* FePt2Ni (I-4m2), (100) surface, 3.7 Å film: HISS (remark: doubtful: it includes the strain energy of another functional's geometry) γ_surf 1.81 J/m²
* Ir7Rh3 (C2/m), (110) surface, 11.0 Å film: OFR2 (remark: doubtful: it includes the strain energy of another functional's geometry) γ_surf 3.12 J/m²
* Mg4Au3Ga (P4/mmm), (110) slab, 9.3 Å thick film: DFT (PBEsol) γ_surf 0.88 J/m²
* CoNi3Cu2 (P-3m1), (0001) slab, 12.2 Å thick film: PET-OMat-S (machine-learned potential) γ_surf 2.12 J/m²
* Sc3AlN4 (Pmmn), (001) slab, 12.3 Å thick film: DFT (r2SCAN) γ_surf 2.80 J/m²
* Ca4PtAu (P4/mmm), (101) slab, 16.2 Å thick film: vdW-DF-C09 γ_surf 0.76 J/m²
* Ag8Sb (I4/mmm), (100) slab, 8.7 Å thick film: WC (remark: doubtful: it includes the strain energy of another functional's geometry) γ_surf 1.20 J/m²
* orthorhombic PtSi, (110) slab, 4.5 Å thick film: r2SCAN+SOC (remark: doubtful: it includes the strain energy of another functional's geometry) γ_surf 1.53 J/m²
* Ti3CoPd2 (P4/mmm), (110) slab, 7.9 Å thick film: DFT (r2SCAN) (remark: doubtful) γ_surf 1.80 J/m²
* FrLuSe2 (R-3m), (11-20) surface, 4.1 Å film: r2SCAN+rVV10 γ_surf 0.41 J/m²
* Ti2VMo2 (R-3m), (0001) surface, 13.5 Å film: r2SCAN+SOC (remark: doubtful: it includes the strain energy of another functional's geometry) γ_surf 2.48 J/m²
* Sc3Pd2Zn3 (P-62m), (10-10) surface, 6.0 Å film: DFT (r2SCAN) γ_surf 1.57 J/m²